DFT results

formula	space group	case	theory	remark	result
a-Ga-Zn-O (cation ratio Ga:Zn = 2:1)	-	O atom (bonded to 2 Ga and 1 Zn at 1.86 to 1.98 Å), undefected host, quenched structure no. 7	HSE06 on r²SCAN geometries	such values missed their lab check; a learned potential made the glass	nuclear quadrupole coupling constant C_Q of ¹⁷O 7.06 MHz
α-quartz SiO2	P3221, trigonal	Al replacing Si complexed with a K interstitial (Al(Si)–K(i)), charge +1, spin 1/2, about C1 symmetry, nucleus: O with 2 Si at 1.61 to 1.62 Å, 2.56 Å from the atom with the most spin	r²SCAN on HSE06 geometries	HSE06, which gave the structure, may spread the hole too far; in a test radical the isotropic part was over 25% off the all-electron value	isotropic hyperfine interaction with the oxygen-17 nucleus -15.1 MHz; electron–nuclear dipolar coupling constant T for ¹⁷O (A∥ = A_iso + 2T) -12.4 MHz